Calculated properties

Formula & Symmetry & System & Theory & Remark & Result \\
\hline
BP & F-43m & in tension along [111], other stresses relaxed & DFT (r2SCAN) & this method missed its lab check & ideal tensile strength (first peak of the true stress) 36.4 GPa; ratio of the ideal strength to the Young's modulus 0.085 \\
baddeleyite-type hafnium oxide & - & In$_{\mathrm{Hf}}$-Ta$_{\mathrm{Hf}}$, charge -1, spin 1/2, about C1 symmetry, nucleus: Hf with 7 O at 2.05 to 2.25 Å, 3.43 Å from the atom with the most spin & hybrid DFT (HSE06) & hardly checked against measurements for such a metal; the isotropic part lacks core polarization & isotropic ¹⁷⁷Hf hyperfine coupling a 7.34 MHz; axial ¹⁷⁷Hf hyperfine coupling b (A∥ = a + 2b) 0.25 MHz \\